Calculated properties

DFT-PBEsol run on RbCsS (F4̄3m, cubic) finished: Poisson's ratio (Hill average) = 0.323, longitudinal speed of sound in a polycrystal = 2.714 km/s, transverse speed of sound in a polycrystal = 1.387 km/s, elastic Debye temperature = 134.9 K
DFT-PBEsol run on Ti₃Cu (Pm3̄n, cubic) finished: Poisson's ratio (Hill average) = 0.310, longitudinal speed of sound in a polycrystal = 6.077 km/s, transverse speed of sound in a polycrystal = 3.190 km/s, elastic Debye temperature = 431.5 K
BEEF-vdW run on Sc₄P₃Se (Pm3̄m, cubic) finished: Poisson's ratio (Hill average) = 0.218, longitudinal speed of sound in a polycrystal = 6.853 km/s, transverse speed of sound in a polycrystal = 4.116 km/s, elastic Debye temperature = 506.4 K
DFT (LDA) run on Hf₃ZrN (Pm3̄m, cubic) finished: Poisson's ratio (Hill average) = 0.271, longitudinal speed of sound in a polycrystal = 4.840 km/s, transverse speed of sound in a polycrystal = 2.714 km/s, elastic Debye temperature = 347.8 K
DFT-PBEsol run on PdNi₂Ga (P4/mmm, tetragonal) finished: Poisson's ratio (Hill average) = 0.331, longitudinal speed of sound in a polycrystal = 5.460 km/s, transverse speed of sound in a polycrystal = 2.742 km/s, elastic Debye temperature = 397.9 K
MACE-MPA-0 (machine-learned potential) run on TaIrRuAl (R3m, rhombohedral) finished: Poisson's ratio (Hill average) = 0.407
DFT-PBEsol run on Zr3Ga (Pm-3n) finished: Poisson's ratio (Hill average) = 0.281, longitudinal speed of sound in a polycrystal = 5.105 km/s, transverse speed of sound in a polycrystal = 2.818 km/s, elastic Debye temperature = 344.0 K
DFT-PBEsol run on MgGaBi (F4̄3m, cubic) (remark: doubtful: two programs disagree under PBEsol) finished: Poisson's ratio (Hill average) = 0.405
DFT (LDA) run on RhAl₃ (Pm3̄n, cubic) finished: Poisson's ratio (Hill average) = 0.241, longitudinal speed of sound in a polycrystal = 7.176 km/s, transverse speed of sound in a polycrystal = 4.191 km/s, elastic Debye temperature = 571.8 K
DFT-HSE06 run on ScPdNi₄ (F4̄3m, cubic) finished: Poisson's ratio (Hill average) = 0.294, longitudinal speed of sound in a polycrystal = 5.789 km/s, transverse speed of sound in a polycrystal = 3.126 km/s, elastic Debye temperature = 446.1 K
DFT-PBEsol run on TiSiO₄ (F4̄3m, cubic) finished: Poisson's ratio (Hill average) = 0.397, longitudinal speed of sound in a polycrystal = 8.968 km/s, transverse speed of sound in a polycrystal = 3.701 km/s, elastic Debye temperature = 455.0 K
DFT-HSE06 run on NbIrCoAl (F4̄3m, cubic) finished: Poisson's ratio (Hill average) = 0.298, longitudinal speed of sound in a polycrystal = 5.807 km/s, transverse speed of sound in a polycrystal = 3.113 km/s, elastic Debye temperature = 425.8 K